Calculations on In₄Se₅S [Cm, no. 8] (uniaxial strain ε = -2.4% along [010]) with HSE06+D3(BJ) yield an atomic volume of 23.9 A^3/atom.
With r2SCAN, we obtain for CdZn₃Be₂Se₄Te₂ [P1, no. 1] an atomic volume of 23.5 A^3/atom.
With HSE06, we obtain for the indium gold bismuth antimonide In₄Au₄BiSb₃ [P4̄3m, no. 215] a lowest zone-center optical phonon frequency (negative if imaginary) of 34.26 cm^-1.
Calculations on Mg3V2O8 [Cmce] (+3.6% uniaxial strain along [001]) with r2SCAN yield a longest Mg bond length in the first coordination shell of 2.157 Å.